Simulation summary

| crystal | space group | system | functional | remark | result |
|---|---|---|---|---|---|
| (10-10)-oriented Al3CuY3Si2 surface | P-62m | d_slab = 17.8 Å | MS-B86bl | - | mean density of states in a window of roughly ±0.2 eV centred on EF 0.409 states/eV per atom |
| Y3PTe2 | - | (10-10) film, about 11 Å thick (on the ordered crystal's own axes), with Se for the outermost Te | DFT-PBEsol | - | mean density of states in a window of roughly ±0.2 eV centred on EF 0.592 states/eV per atom |
| (100)-oriented CoLaSr surface | Cmcm | d_slab = 7.8 Å | DFT-PBEsol | - | mean density of states in a window of roughly ±0.2 eV centred on EF 1.111 states/eV per atom; near-EF spin polarization 4.32 %; largest on-site spin moment 0.533 μ_B |
| (001)-oriented VMo2O6 surface | P42/mnm | d_slab = 16.6 Å | BEEF-vdW | doubtful: the cell's symmetry or starting geometry may have kept it from a lower structure | mean density of states in a window of roughly ±0.2 eV centred on EF 0.512 states/eV per atom; near-EF spin polarization 34.81 %; largest on-site spin moment 1.405 μ_B |
| (010)-oriented BiWSc2O8 surface | Cmmm | d_slab = 3.4 Å | DFT-HSE06 | - | mean density of states in a window of roughly ±0.2 eV centred on EF 0.064 states/eV per atom |
| (11-20)-oriented AgAuPt2Sc4 surface | R-3m | d_slab = 11.7 Å | HISS | - | mean density of states in a window of roughly ±0.2 eV centred on EF 0.560 states/eV per atom |
| (100)-oriented InCu2Sc2 surface | P4/mbm | d_slab = 10.7 Å | DFT-HSE06 | - | mean density of states in a window of roughly ±0.2 eV centred on EF 0.676 states/eV per atom |
| (100)-oriented BiSnCu2Au2 surface | I4mm | d_slab = 8.4 Å | DFT-PBEsol | doubtful | mean density of states in a window of roughly ±0.2 eV centred on EF 0.362 states/eV per atom |
| (001)-oriented InCo4S8 surface | F-43m | d_slab = 14.4 Å | DFT (LDA) | - | mean density of states in a window of roughly ±0.2 eV centred on EF 0.510 states/eV per atom |
| (001)-oriented TiSc4Sb5 surface | I4/mmm | d_slab = 14.4 Å | r2SCAN+D3(BJ)-ATM+SOC | - | mean density of states in a window of roughly ±0.2 eV centred on EF 0.333 states/eV per atom |
| (001)-oriented Cu2Pt surface | I41/amd | d_slab = 11.1 Å | DFT-r2SCAN | - | mean density of states in a window of roughly ±0.2 eV centred on EF 0.441 states/eV per atom |
| Li2CaAg2As2 | R-3m | (11-20) surface, 11.0 Å film | DFT-PBEsol | - | mean density of states in a window of roughly ±0.2 eV centred on EF 0.076 states/eV per atom |
| (10-10)-oriented In3AuNi2Y3 surface | P-62m | d_slab = 19.5 Å | DFT-r2SCAN | doubtful | mean density of states in a window of roughly ±0.2 eV centred on EF 0.644 states/eV per atom |
| (100)-oriented Ti2FeSi2 surface | P4/mbm | d_slab = 6.0 Å | r2SCAN+rVV10 | doubtful | mean density of states in a window of roughly ±0.2 eV centred on EF 0.638 states/eV per atom; near-EF spin polarization -16.10 %; largest on-site spin moment 2.624 μ_B |
| HfZrVN3 | Imm2 | (010) surface, 4.4 Å film | DFT-r2SCAN | - | mean density of states in a window of roughly ±0.2 eV centred on EF 0.394 states/eV per atom; near-EF spin polarization 12.99 %; largest on-site spin moment 1.954 μ_B |
| ReWS4 | Cm | - | DFT-r2SCAN | - | mean density of states in a window of roughly ±0.2 eV centred on EF 0.448 states/eV per atom |
| (100)-oriented Pd8Ta surface | I4/mmm | d_slab = 12.4 Å | DFT-HSE06 | - | mean density of states in a window of roughly ±0.2 eV centred on EF 0.420 states/eV per atom |
| (100)-oriented Ag2RhF8 surface | C2/m | d_slab = 9.6 Å | r2SCAN-L | - | mean density of states in a window of roughly ±0.2 eV centred on EF 0.623 states/eV per atom; near-EF spin polarization -57.83 %; largest on-site spin moment 1.005 μ_B |
| YScIr | Pnma | (001) surface, 17.1 Å film | r2SCAN+rVV10 | - | mean density of states in a window of roughly ±0.2 eV centred on EF 0.848 states/eV per atom |
| Y3RuAl3Sn2 | P-62m | (10-10) surface, 12.4 Å film | vdW-DF2 | - | mean density of states in a window of roughly ±0.2 eV centred on EF 0.524 states/eV per atom |
| (11-20)-oriented Cu3AgNi surface | R3m | d_slab = 3.9 Å | DFT-PBEsol | doubtful | mean density of states in a window of roughly ±0.2 eV centred on EF 0.644 states/eV per atom; near-EF spin polarization -28.32 % |
| (11-20)-oriented V2CGe surface | R3m | d_slab = 5.9 Å | DFT-HSE06 | - | mean density of states in a window of roughly ±0.2 eV centred on EF 0.391 states/eV per atom |
| (100)-oriented UBC surface | Cmcm | d_slab = 7.2 Å | r2SCAN+SOC | - | mean density of states in a window of roughly ±0.2 eV centred on EF 1.477 states/eV per atom |
| (001)-oriented In2Ni2Sr surface | C2/m | d_slab = 9.6 Å | DFT-PBEsol | doubtful | mean density of states in a window of roughly ±0.2 eV centred on EF 0.749 states/eV per atom |